{"formula": "CsRbCdZrO4", "sg": "I-4", "xc": "HSE06+BSE", "refractive index n at 589 nm with electron-hole interaction": 1.944}
{"formula": "In3AlPAs3", "sg": "Cm, No. 8", "xc": "HSE06", "calculated band-gap energy [eV]": 1.04}
{"formula": "Mn3Fe5", "sg": "R32, No. 155", "xc": "r2SCAN+rVV10", "density of states within about 0.2 eV of the Fermi energy [states/eV per atom]": 0.663, "near-EF spin polarization [%]": -52.45, "largest on-site spin moment [μB]": 3.471}
{"formula": "Ca2MgTe3", "sg": "P-3m1", "xc": "PET-OMAD-S (machine-learned potential)", "B0 [GPa]": 43}